Simulation summary

## orthorhombic caesium metavanadate (space group Pbcm)
HSE results
calculated band gap: 4.7 eV
expt.: optical gap 3.4 eV (absorption edge, approximate)

## hexagonal SrTa2N4 (space group P63)
HSE results
V/N: 17 Å3/atom

## triclinic aluminium titanate (space group P-1)
r2SCAN, harmonic results
highest r2SCAN phonon frequency: 932 cm-1
r2SCAN frequency of the softest primitive-cell-doubling mode (negative when imaginary): 124 cm-1
upper edge divided by lower edge of the lowest-frequency gap in the r2SCAN phonon spectrum (set to 1 without a gap): 1

## orthorhombic ordered HgAs1.5P0.5 (space group P212121), temperature: 300
Boltzmann equation in r2SCAN results
directionally averaged lattice thermal conductivity κ_L at 300 K from the r2SCAN phonon BTE: 0.55 W/(m K)
minimum principal component of κ_ph(300 K) from the BTE at the r²SCAN level: 0.51 W/(m K)
κ_L anisotropy (max/min) at 300 K from the r²SCAN phonon BTE: 1.17
mean fractional phonon linewidth at T = 300 K from r²SCAN Boltzmann transport calculations: 4.00 %
relative coherence contribution to the lattice thermal conductivity at 300 K (BTE, r2SCAN): 15.32 %

## trigonal MgTi2N3 (space group P-3m1), spin-orbit: if heavy
r²SCAN results
r2SCAN resistivity of a square wire of width 8 nm at 300 K, including any spin-orbit correction: 64.1 micro-ohm cm

## trigonal RaPb2 (space group P-3m1)
r²SCAN results
formation energy per atom: -0.6 eV atom⁻¹

## Pt2SnO6 (space group Pm)
HSE results
net magnetization: 0.0 μB per atom

## monoclinic Th4TiGe4MoN14 (space group Cm), (201) surface plane
r²SCAN results
specific surface energy: 1.5 J m⁻²

## trigonal BaCo(SO4)2 (space group P-3)
PBEsol+U results
highest Γ-point phonon frequency without LO–TO splitting: 1142 cm-1
wavenumber of the most intense infrared absorption band: 1079 cm-1
fraction of the total IR intensity in the strongest line: 28 %
integrated intensity of the strongest infrared band: 2147 km/mol per formula unit
summed intensity of all IR-active modes per unit volume: 47.31 km/mol per Å³

## orthorhombic SrDyAuTe3 (space group Pnma), temperature: 300
Boltzmann equation in PET-OMat, on a structure that the potential relaxed and DFT didn't results
MLIP-predicted mean relative line width of the phonon modes at 300 K from the Peierls-Boltzmann equation: 15.40 %

## DyLuNi3P3O (space group P4/nmm)
r²SCAN results
shear modulus of elasticity: 61 GPa
modulus of elasticity in tension: 158 GPa

## Na2W2O7 (space group C2)
r2SCANh results
high-frequency dielectric constant: 3.45
wavenumber of the lowest optical phonon at the Γ point: 98 cm-1
highest phonon frequency at Γ with the non-analytical term correction: 966 cm-1

## monoclinic Ra6Hf5TiO18 (space group C2/m)
r²SCAN results
mass density: 9.73 g/cm³
E_hull (compound itself excluded from the hull): 7 meV per atom
cohesive energy per atom: 6.73 eV atom⁻¹

## trigonal HgAsP3 (space group P3m1)
r2SCAN+rVV10 results
formation energy per atom: 0.1 eV atom⁻¹

## orthorhombic La2CuSbSe5 (space group Pnma)
r2SCAN+rVV10 results
shear modulus of elasticity: 22 GPa
modulus of elasticity in tension: 59 GPa

## SiC3 (space group F-43m)
HSE results
calculated E_g^dir: 1.85 eV

## rhombohedral MgSi2H2Br2 (space group R-3m)
r2SCAN+rVV10 results
calculated band gap: 2.4 eV

## trigonal Y2ZrN3 (space group P-3m1)
r²SCAN results
lowest plasma energy ħω_p over all polarisations: 3.57 eV
E_p,mid/E_p,max of the three principal plasma energies: 1
flat-surface absorptance averaged over the solar spectrum: 46 %
daylight transmittance at a film thickness of 200 nm: 25 %
−ε_1/ε_2 at 555 nm: 0.00
reflectivity at 555 nm: 4 %

## rhombohedral Ni3MnO6 (space group R3), double counting: following, bands: r2scan, kelvin: 600, wavelength: 633
r2SCAN+DMFT at 600 K with no U on the anions, paramagnetic, at long wavelengths results
zero-frequency electronic refractive index n(0) within DMFT: 3.60

## KZnGa3P4 (space group P3m1), temperature: 300
HSE results
lattice thermal cond. κ_latt ∥ c (T = 300 K, HSE06, Boltzmann eq.): 2.47 W/(m K)

## orthorhombic SrSn2O5 (space group Cmcm), (131) surface plane
r²SCAN results
specific surface energy: 1.1 J m⁻²

## rhombohedral LiGa2Al4SnAs7 (space group R3m)
r²SCAN results
mass density: 4.21 g/cm³
E_hull (compound itself excluded from the hull): 22 meV per atom
cohesive energy per atom: 3.52 eV atom⁻¹

## monoclinic Nb5Sn2Te2 (space group C2/m)
r2SCAN+rVV10 results
mass density: 8.32 g/cm³
E_hull (compound itself excluded from the hull): 64 meV per atom
cohesive energy per atom: 5.34 eV atom⁻¹
Fermi-level density of states: 0.47 per eV per atom

## monoclinic Ba4Sr3LaPt2 (space group C2)
r²SCAN results
formation energy per atom: -0.5 eV atom⁻¹

## monoclinic Ag2ZnPtO4 (space group P2/c), temperature: 300, grain: 50
r²SCAN results
lattice thermal conductivity along the most conductive direction at 300 K (BTE, r2SCAN): 17.02 W/(m K)
directionally averaged lattice thermal conductivity κ_l at 300 K for a monoisotopic composition (Peierls–Boltzmann equation, r2SCAN): 11.56 W/(m K)
four-phonon scattering fraction for heat-carrying modes at 300 K from the Boltzmann transport equation with r2SCAN: 19.8 %
phonon mean free path at 50% cumulative lattice thermal conductivity at 300 K (BTE, r2SCAN): 98.1 nm
aa component of the lattice thermal conductivity tensor at 300 K (BTE with r2SCAN force constants): 16.46 W/(m K)
κ_ph(300 K) parallel to b from the Peierls–Boltzmann equation at the r²SCAN level: 7.19 W/(m K)

## orthorhombic Zr2MoTc3 (space group Cmcm)
r²SCAN results
formation energy per atom: -0.3 eV atom⁻¹

## MgBe3Te4 (space group I-42m)
r2SCAN+rVV10 results
formation energy per atom: -0.6 eV atom⁻¹

## orthorhombic tin(IV) pyrophosphate (space group P212121)
a calculation of effective masses (r2SCAN on HSE06's structure, without spin-orbit coupling) results
electron density-of-states effective mass: 0.53 m0
density of states effective mass of holes m_dh: 5.94 m0
avg. m_h*: 5.85 m0
minimum interband spacing to the next-higher band over near-edge electron states: 1.32 eV
effective electron mass m_n* in the direction of lowest mass: 0.51 m0
heaviest principal electron mass: 0.57 m0

## rhombohedral Be5PoTe4 (space group R3m)
r2SCAN+rVV10 results
mass density: 5.55 g/cm³
E_hull (compound itself excluded from the hull): 4 meV per atom
cohesive energy per atom: 3.58 eV atom⁻¹

## rhombohedral Pb2ZnMoO6 (space group R3)
r2SCAN+U results
calculated band gap: 2.2 eV

## orthorhombic Bi2MoO6 (space group Pca21)
r2SCAN+U with the gap of HSE06, with independent particles results
Im(ñ) of the film at 248 nm: 0.95
film refractive index at 248 nm: 3.10

## rhombohedral PbBiTe4 (space group R-3m), temperature: 600, bands: hse06, carriers: holes, doping: 19
AMSET without the carriers' screening of phonons (r2SCAN's bands fitted to HSE06's, with spin-orbit coupling) results
p-type Seebeck coefficient S (10¹⁹ cm⁻³, 600 K, AMSET): 105 μV/K
AMSET-calculated p-type power factor maximized over carrier concentration at 600 K: 5.9 μW/(cm K²)
maximum p-type power factor along the best axis at 600 K from AMSET: 7.4 μW/(cm K²)
best-to-worst-axis S²σ ratio at 600 K from AMSET, at the hole concentration that maximises the best-axis S²σ: 2.7
p-type zT_max at 600 K for an assumed κ_lat: 0.23